With r2SCAN, we obtain for La3Si2O8F in C2/c (at 600 K) a frequency at which the normalised accumulated lattice thermal conductivity for 100 nm crystallites reaches 50% of 58 1/cm and a frequency at which the normalised accumulated lattice thermal conductivity for 100 nm crystallites reaches 90% of 496 1/cm.
With r2SCAN, we obtain for cristobalite-type boron orthophosphate in I-4 (at 300 K) a frequency at which the normalised accumulated lattice thermal conductivity for 100 nm crystallites reaches 50% of 172 1/cm and a frequency at which the normalised accumulated lattice thermal conductivity for 100 nm crystallites reaches 90% of 347 1/cm.